Calculated properties

We ran r2SCAN, against HSE06's band edges on the Br interstitial (Brᵢ) in ilmenite-type zinc metagermanate (space group R3̄, #148) and found that its defect's donor level, below the conduction-band bottom is 0.71 eV, its defect's acceptor level, above the valence-band top is 3.71 eV and its defect's deepest level, from the nearer band edge is 1.54 eV.

When orthorhombic Bi₂Ca₃Pd (space group Pnma, #62) is calculated with r2SCAN meta-GGA, the surface energy of the lowest termination of the easiest face is 0.56 J/m².

When monoclinic Bi₂Se₃ (bismuth(III) selenide) (space group C2/m, #12) is calculated with HSE06 hybrid DFT, the calculated least direct gap is 0.88 eV and the calculated band gap with spin-orbit coupling is 0.57 eV. Measurements on Bi2Se3 (R-3m) find a band gap of 0.3 eV (298 K). Measurements on Bi2Se3 (tetradymite, R-3m) find a band gap of 0.27 eV (298 K).

When the Ag interstitial (Agᵢ) in zinc-blende indium arsenide is calculated with a hydrogen-like model (on r2SCAN+rVV10's band mass) (remark: a hydrogen-like estimate), the defect's donor level, below the conduction-band bottom is 0.00 eV and the defect's deepest level, from the nearer band edge is 0.00 eV.

We ran HSE06+D3 on rhombohedral DySbTe₃ (space group R3m, #160) and found that its density is 7.18 g/cm³ and its energy above competing phases is 64 meV/atom.

We ran r2SCAN meta-GGA on orthorhombic Au₅SrZn (space group Imm2, #44) and found that its formation energy is -0.45 eV per atom.

We ran r2SCAN meta-GGA on cubic KAu (potassium auride) (space group Pm3̄m, #221) (remark: with spin-orbit coupling) and found that its energy above competing phases is 53 meV/atom.

When tetragonal Cu₂Ga₂Tb (space group P4/nmm, #129) is calculated with r2SCAN meta-GGA (remark: 4f moments left out), the magnetic moment is 0.00 μB per atom.

When tetragonal InS₃Sc (space group I4₁md, #109) is calculated with DD-RSH-CAM with spin-orbit coupling, the calculated excess of the least direct gap over the band gap by DD-RSH-CAM is 0.01 eV.

When monoclinic IrSr₃Zn₃ (space group C2/m, #12) is calculated with r2SCAN+rVV10, the elongation of the equilibrium shape is 1.13, the flatness of the equilibrium shape is 1.35, the share of the equilibrium shape on its main form of face is 34 %, the mean surface energy of the equilibrium shape is 0.68 J/m², the formation energy of a 5 nm particle is -0.110 eV per atom and the sphericity of the equilibrium shape is 0.89.

When monoclinic InO₉V₃ (space group P2₁/m, #11) is calculated with HSE06 hybrid DFT, the calculated least direct gap is 2.02 eV, the density is 5.11 g/cm³ and the energy above competing phases is 214 meV/atom.

When orthorhombic BaCaO₆Ti₂ (space group Amm2, #38) is calculated with HSE06 hybrid DFT, the calculated band gap is 3.62 eV.